gas-phase electron-impact dissociative ionization e + SbCl3(NH3) → SbCl2(NH3)⁺ + Cl + 2e by CCSD(T)//ωB97X-D3(BJ) (remark: not checked against measurements) => thermochemical threshold Eth(0 K) 9.93 eV
gas-phase DEA reaction NiOI + e⁻ → NiO + I⁻ by PBE0-D3(BJ)//ωB97X-D3(BJ) (remark: not checked against measurements) => thermochemical threshold Eth(0 K) -0.48 eV
gas-phase electron-impact dissociative ionization e + SeO2F → SeO2⁺ + F + 2e by r²SCAN-D4//ωB97X-D3(BJ) (remark: not checked against measurements) => thermochemical threshold Eth(0 K) 13.54 eV
gas-phase ion-pair formation e⁻ + Al(Me-amd) → Al⁺ + Me-amd⁻ + e⁻, Me-amd: N,N'-dimethylacetamidinato by CCSD(T)//ωB97X-D3(BJ) (remark: not checked against measurements) => thermochemical threshold Eth(0 K) 8.63 eV